Crystal & Symmetry & System & Functional & Result \\
\hline
SiTeI & C2/m & - & optPBE-vdW & K$_0$ 14 GPa \\
rutile SnO$_2$ & - & P$_{O}$ center, P doping level: 3.12% & optB88-vdW & total spin magnetic moment of the cell 1 Bohr magnetons; largest local magnetic moment (spin contribution) 0.387 Bohr magnetons \\
HfPd2Te6 & P-3m1 & - & optB88-vdW & N(E) within ~0.4 eV of E$_F$ 0.472 states/eV per atom \\
trigonal Ru$_2$Ba$_3$LiO$_9$ & P$\bar{3}$m1, No. 164 & Va$_{O}^{0}$ center (next to 1 Ru), 30-atom supercell & GGA-PBEsol & N(E) within ~0.4 eV of E$_F$ 0.633 states/eV per atom \\